r²SCAN+D3(BJ) predicts that SnZrS3Se (P3m1) has a cell volume per atom of 23.7 Å^3/atom.